compound & symmetry & theory & result \\
\hline
Ca$_2$SbAt & R-3m, rhombohedral & r2SCAN+rVV10 & ab-plane hole mass 0.97 mₑ; c-axis hole mass m$_h$,c 1.9 mₑ \\
C$_{13}$H$_{21}$BrN$_2$O & P-1, triclinic & r2SCAN+rVV10 & zz component of the O electric-field-gradient tensor in its principal axis system -14.7 ×10²¹ V/m²; O quadrupolar asymmetry parameter η$_Q$ 0.79; magnitude of the O quadrupole coupling constant 9.10 MHz; highest-frequency O NQR line 2.49 MHz; zz component of the Br electric-field-gradient tensor in its principal axis system -2.94 ×10²¹ V/m²; Br quadrupolar asymmetry parameter η$_Q$ 0.91 \\
Y$_2$MgPt$_4$Si$_3$ & P-4m2, tetragonal & r²SCAN & Y 4d orbital occupancy per atom 2.1; barycentre of the filled part of the Y 4d band referenced to the Fermi energy -2.83 eV; Pt 5d orbital occupancy per atom 9.0; barycentre of the filled part of the Pt 5d band referenced to the Fermi energy -4.24 eV; Si 3p orbital occupancy per atom 3.1; barycentre of the filled part of the Si 3p band referenced to the Fermi energy -4.08 eV \\
FeRh$_3$Ir$_6$ & P2$_1$/m, monoclinic & r²SCAN & enthalpy of formation -0.04 eV atom⁻¹ \\
ZrFe$_2$P$_2$ & I4/mmm, tetragonal & r²SCAN & K 202 GPa \\
RhPd2Pt5 & Fmmm & r²SCAN & bulk modulus B 240 GPa \\
GdNi(SO$_4$)(OH)$_3$ & Pnma, orthorhombic & r2SCAN+U shifted to the HSE06 gap & refractive index along the a axis at 589 nm 1.72; real part of the refractive index for E ∥ b at 589 nm 1.70; refractive index n in the crystallographic c direction at λ = 589 nm 1.71 \\
Ti$_5$RuRh$_4$ & P4/mmm, tetragonal & r²SCAN & absorptive part ε$_2$ of the interband dielectric function averaged from 800 to 2500 nm 25 \\